We ran DD-PBE0 on N_O in a-InGaZnO4 (cooling rate 270 K/ps) (substituting for O that had bonds to Ga (1.88 Å), In (2.08 and 2.36 Å) and Zn (2.28 Å), n-type limit (EF at CBM), ½N2 and ½O2 reservoirs) (remark: a learned potential made the glass; not checked against measurements, and a related check on crystals missed; one site in one model; includes a lasting rearrangement of the glass) and found that its formation energy of the defect in the +1 charge state is 6.38 eV.
We ran RPBE//rev-vdW-DF2 on Ru(CO)2/Ru(10-15) (remark: the same calculation in rev-vdW-DF2 missed its lab check) and found that its energy of formation from Ru(s), CH4(g), H2O(g) and H2(g) is 2.65 eV.
We ran RPBE//rev-vdW-DF2 on BN(CH3)2/Mo(321) (remark: the same calculation in rev-vdW-DF2 missed its lab check) and found that its E_f (vs. BH3(g), NH3(g), CH4(g), H2(g)) is -0.01 eV.